Calculated properties

HSE06 hybrid DFT predicts that Ag on Si's site next to interstitial H in diamond cubic Si in Fd-3m (charge +1, spin 1/2, about C1 symmetry, nucleus: Si with 3 Si at 2.32 to 2.35 Å and 1 Ag at 2.52 Å, with the most spin) has a spin density integrated over the atom's Voronoi cell of 0.310 electrons, a PAW-sphere s spin population of the atom of 0.014 electrons and an atomic p spin population ρp (PAW sphere) of 0.124 electrons.